First-principles data

S in strained Al39Ga9N48 (ε = −1%)
functional: our DFT code (r²SCAN, Freysoldt)
depth of the (+/−) level: -0.262 eV
effective correlation energy U: 0.629 eV

Al26Ga22N48 containing selenium as an impurity
functional: VASP (PBEsol, Makov-Payne)
depth of the (+/−) level: -0.617 eV
effective correlation energy U: 1.32 eV